{"formula": "interstitial N2 in amorphous Ga-Zn-O (Ga:Zn = 1:5)", "case": "EF = EC, N2 gas reference", "xc": "DD-PBE0", "remark": "a learned potential made the glass; not checked against measurements; without dispersion", "standard deviation of the energy of formation at charge 0 across sites neighbouring voids [eV]": 0.38}
{"formula": "α-cristobalite SiO2(101) surface with 4.9 single silanol groups per nm²", "case": "F atom (bonded to P; one of 5 alike) of intact adsorbed PF5, at a coverage of 0.61/nm²", "xc": "PBEsol ΔSCF on r2SCAN+rVV10 geometries", "remark": "not checked against measurements; at best metastable, as a reacted form is lower", "core-level F 1s binding-energy shift relative to F bonded to P in gaseous PF5, a mean over 5 such atoms [eV]": -1.77}
{"formula": "amorphous oxide with a metal composition of In:Ga:Zn = 3:1:1", "case": "O atom (bonded to 2 In and 1 Ga; 2.15 Å from the defect) at interstitial H (charge -1; as H on metal; nearest metals In at 1.8 Å, In at 1.9 Å, In at 3.1 Å, In at 3.3 Å and Ga at 3.4 Å)", "xc": "HSE06 on r2SCAN geometries", "remark": "such values missed their lab check; a learned potential made the glass; usually not the lowest form at this charge", "¹⁷O C_Q [MHz]": 4.42}
{"formula": "a bilayer of MoSiGeN4 (N-Si-N-Mo-N-Ge-N from the bottom) on WSi2N4 in AbBcBbA CbBaBbC stacking", "case": "sites lettered from the bottom, anions in capitals, strained to a common lattice", "xc": "rev-vdW-DF2 with spin-orbit coupling", "remark": "not checked against measurements", "zone-center VBM energy with the top-side vacuum level set to zero [eV]": -5.860, "layer-projected weight of the valence band maximum (VBM) on layer 1 from the bottom [%]": 96, "layer-projected weight of the valence band maximum (VBM) on layer 2 from the bottom [%]": 4, "vacuum-aligned CBM at K (top-side vacuum reference) [eV]": -4.526, "layer 1 character of the conduction-band minimum (bottom layer = 1) [%]": 0.00, "layer 2 character of the conduction-band minimum (bottom layer = 1) [%]": 100}
{"formula": "interstitial O in amorphous InGaZnO4 of low density (5.53 g/cm³)", "case": "at a site where it rests at charge 0 as a peroxide ion, with O bonded to Ga at 1.94 Å, In at 2.19 Å, and O bonded to Ga at 2.02 Å, In at 2.14 Å, Fermi level at the conduction band minimum, against ½O2", "xc": "HSE06 hybrid DFT", "remark": "a learned potential made the glass; not checked against measurements, and a related check on crystals missed; a single hole may be bound too weakly; one site in one model", "ΔEf (charge -1) [eV]": 0.31}
{"formula": "CH* + OH* formation from CHOH* on the (210) plane of HfSi with a terminating Si layer (unit cell edges b < c < a)", "xc": "r2SCAN+rVV10//rev-vdW-DF2", "remark": "not checked against measurements", "reaction energy for separately adsorbed reactants and products [eV]": -1.40}
{"formula": "amorphous oxide with a metal composition of In:Ga:Zn = 1:2:1", "case": "O atom (bonded to 1 In and 2 Ga; 3.76 Å from the defect) at interstitial H (charge +1; as a hydroxyl; nearest metals Ga at 2.5 Å, In at 2.7 Å, In at 3.0 Å, Zn at 3.0 Å and Ga at 3.1 Å)", "xc": "r2SCAN meta-GGA", "remark": "not checked against measurements; a learned potential made the glass; without the cell's charged background, about 0.2 eV higher per unit of positive charge; with the core hole its sign may differ", "O 1s binding energy shift in the initial-state approximation, relative to the O mean in the pristine film [eV]": 0.16, "initial-state oxygen 1s core-electron binding energy minus that of the same atom without the defect [eV]": 0.20}
{"formula": "GaF3(01-12) surface at a six-coordinate site", "case": "reaction Ga* + 3 F* + 3 SiBr4(g) → Ga vacancy + GaBr3(g) + 3 SiFBr3(g) at a top Ga atom (originally bonded to 6 F), surface area of 2.01 nm² per cell", "xc": "RPBE//r2SCAN+rVV10", "remark": "r2SCAN+rVV10 missed its lab check on which materials etch", "ΔE_overall per atom removed [eV]": -0.82}